HSE06 ΔSCF on r2SCAN+rVV10 geometries run on am-HfO2 with a surface OH concentration of 6.7 per nm², surface Hf atom (bonded to 6 O, and to N of the adsorbate; 1.4 Å below the adsorbate-free surface's top heavy atom) beside intact adsorbed Sn(NMe2)4, surface coverage 0.84 nm⁻² (remark: its lab check passed, but had no case like this; one small patch, and a learned potential made the glass; its calibration, in a metal, may not carry over; at best metastable, as a reacted form is lower; a bond of the surface opens; less sure for a transition metal in a compound) finished: binding energy Eb of the hafnium 4f7/2 level with respect to the vacuum level of the surface without adsorbates (calibrated to one measured line) = 21.13 eV
PBEsol ΔSCF on r2SCAN+rVV10 geometries run on OH-terminated α-cristobalite SiO2(101) bearing 4.9 single Si–OH groups per square nanometer, Hf atom (in Cl2HHfO; bonded to O and 2 Cl, and to 2 O of the surface) of the adsorbed product of the step O-HfCl3* + H2O → O-HfCl2(OH)* + HCl (earlier: HfCl4 binds at O-H and loses Cl as HCl), surface coverage 0.61 nm⁻² (remark: its lab check passed, but had no case like this; its calibration, in a metal, may not carry over; the product may have lower forms; less sure for a transition metal in a compound) finished: binding energy Eb of the hafnium 4f7/2 level with respect to the vacuum level of the surface without adsorbates (calibrated to one measured line) = 22.91 eV